| crystal | space group | case | theory | density of states within about 0.2 eV of the Fermi level [states/eV per atom] | mean Fermi velocity [10⁵ m/s] |
|---|---|---|---|---|---|
| AuV | P4/mmm, no. 123 | ε_[001] = +1.5%, uniaxial | AM05 | 1.262 | 3.423 |